{"compound": "GaCoGe(110) surface", "space_group": "F-43m, #216", "system": "d_slab = 5.9 Å", "method": "BEEF-vdW", "work function [eV]": 4.9}